DFT results

At the LDA level, the magnesium zinc oxide MgZn2O3 (P-3m1, No. 164) (remark: doubtful: it includes the strain energy of another functional's geometry) shows an energy relative to the Imm2 structure of 23.25 meV/atom.